Calculated properties

* AuAg$_2$Sn [P$\bar{3}$m1]: DFT-PBEsol density of states N(E) averaged over approximately E$_F$ ± 0.2 eV 0.300 states/eV per atom, mean Fermi speed 11.22 10⁵ m/s, shear modulus (VRH average) 22.51 GPa, E$_{Hill}$ 62.82 GPa, elastic modulus C$_{11}$ 120.2 GPa, elastic modulus C$_{12}$ 85.16 GPa
* TaHfC$_2$ [P4/mmm], on the lattice of TaNbC2: DFT-PBE density of states N(E) averaged over approximately E$_F$ ± 0.2 eV 0.252 states/eV per atom, mean Fermi speed 8.353 10⁵ m/s